## ordered Mg0.25Zn0.75Se (space group P-43m, No. 215), aluminum in an interstitial position, chemically ordered alloy
HSE06 results
remark: the guest may have taken a host atom's site
distance from the Al atom to its nearest neighbour, Zn (charge +1): 2.44 Å